Calculated properties

formula; space group; case; method; remark; result
1T-titanium(IV) telluride; P-3m1; I_Te, 1 of 18 replaced; TPSS; -; D(E) averaged from about 0.4 eV below to about 0.4 eV above EF 0.509 states/eV per atom
WTi3O8; C222; -; r²SCAN; doubtful; "D(E) averaged from about 0.4 eV below to about 0.4 eV above EF 0.410 states/eV per atom; spin polarisation in the vicinity of the Fermi level 63.43 %"